DFT results

With HSE06, we obtain for a random mixed crystal of (Mg0.738Mn0.262)2Si in Fm-3m a calculated band gap of 0.32 eV.
With r2SCAN, we obtain for Gd2Si2O7 in Pnma a calculated band gap of 4.96 eV.